Computed values

formula	case	method	nearest-neighbor distance from the molecule's Cl to surface Ru [angstrom]	d(Hf_mol···O_inh), shortest [angstrom]	h(Hf) of the precursor above the uppermost heavy atom of the unperturbed layer [angstrom]	Bader net charge of the adsorbate [e]
bare Ru(0001)	HfCl4 adsorbed on a full inhibitor layer of acetylacetone (enol) (bound by Hacac → C5H7O2* + ½ H2; 2.5 per nm²), 1.57 nm² cell	r²SCAN+rVV10	2.50	2.12	-1.7	-0.06